Calculated properties

| Formula | Symmetry | System | Theory | Remark | Result |
|---|---|---|---|---|---|
| Sc₆C₂PSe₃ | P1̄ | - | DFT (r2SCAN) | - | electronic density of states near the Fermi level (within about 0.4 eV) 0.229 states/eV per atom |
| Hf₃RuZn₂ | P4/mmm | - | DFT (r2SCAN) | - | enthalpy of formation -0.4 eV per atom |
| CaAsSe3 | P1 | I substituting for Se (site 4 of 6), 1 in 18 | vdW-DF-cx | doubtful: it includes the strain energy of another functional's geometry | energy of substitution 0.0 eV |
| PdTeI | P4₂/mmc | cobalt atom occupying a palladium lattice site (Co_Pd), 1/8 substitution | DFT (r2SCAN) | - | energy of substitution 0.3 eV |
| Y3AgZn2 | P4/mmm | (101) surface, 10.1 Å film | DFT (LDA) | doubtful: it includes the strain energy of another functional's geometry | surface formation energy 1.6 J/m^2 |
| TaWCN | P6̄m2 | (112̄0) surface, film 5.8 angstroms in thickness | PET-OMAD-S (machine-learned potential) | - | surface formation energy 3.1 J/m^2 |
| PbPdO₂ | Imma | neutral lead monovacancy (V_Pb), 32-atom host supercell, chemical potentials taken from the elemental phases | DFT (r2SCAN) | - | formation energy 3.6 eV |
| Sc₄Ga₃Ge | Pmm2 | lithium atom occupying a gallium lattice site (Li_Ga) (site 1 of 3), 1/12 substitution | PET-OMAD-S (machine-learned potential) | - | energy of substitution 2.0 eV |
| AgZnTe2 | I-42d | (110) surface, 4.4 Å film | vdW-DF2 | - | electronic density of states near the Fermi level (within about 0.2 eV) 1.115 states/eV per atom |
| Ba₂LaFeO₆ | Fm3̄m | - | DFT (r2SCAN) | not the ground state | maximum local spin moment 2.567 μ_B |
| In₄Hf₃O₁₂ | P1 | - | DSH | - | median of the energy distribution of optical transitions 11.21 eV |
| Ru₂PtNiAl₄ | P4/mmm | copper atom occupying a nickel lattice site (Cu_Ni), 1/4 substitution | DFT (r2SCAN) | doubtful | energy of substitution 0.7 eV |
| NbCuSe2 | P63mc | - | BEEF-vdW | doubtful: it includes the strain energy of another functional's geometry | enthalpy of formation -0.5 eV per atom |
| Sc2CrH6 | Fm-3m | (111) surface, 7.5 Å film | DFT (r2SCAN) | - | IP 3.1 eV |
| Nb2CSe2 | P-3m1 | neutral Nb interstitial, 35-atom cell, from the pure elements | PET-OMat-S (machine-learned potential) | doubtful: it includes the strain energy of another functional's geometry | formation energy 1.2 eV |
| Ti3W2Zn | - | (110) film, about 9 Å thick | DFT-PBEsol | - | vacuum work function 4.7 eV |
| Cu₃Si | C2/m | neutral copper monovacancy (V_Cu) (site 2 of 3), cell size N_atoms = 32 | DFT (r2SCAN) | - | average nearest-neighbor outward relaxation at the defect site -0.031 Å; maximum change in position of a host atom 0.047 Å |
| Cd₃Zn₂S₅ | C2 | (100) surface, film 8.9 angstroms in thickness | DFT (r2SCAN) | - | CBM depth below vacuum 4.6 eV |
| Pd₄Ni₂Ge₂Si | Amm2 | neutral antisite palladium on the silicon sublattice (Pd_Si), cell size N_atoms = 36 | r2SCAN+rVV10 | - | electronic density of states near the Fermi level (within about 0.4 eV) 0.425 states/eV per atom |
| La₅AgIn₄ | P4/mmm | - | DFT-PBEsol | without LO-TO splitting | highest-frequency Γ mode without LO–TO splitting 118 cm^-1 |
| Hf₄CuZn₃ | P4/mmm | (110) surface, film 11.4 angstroms in thickness | r2SCAN+D3(BJ) | - | surface formation energy 2.2 J/m^2 |
| Ba₅Ga₂Al₃Sn | P6̄m2 | cadmium atom occupying a gallium lattice site (Cd_Ga), 1/6 substitution | MACE-MPA-0 (machine-learned potential) | - | energy of substitution 0.4 eV |
| PuIn | P4/mmm | (101) surface, film 10.5 angstroms in thickness | PBEsol+SOC | - | vacuum work function 3.6 eV |
| CrPd₅P | P4/mmm | neutral phosphorus monovacancy (V_P), 28-atom host supercell, chemical potentials taken from the elemental phases | DFT-PBEsol | - | formation energy 3.3 eV |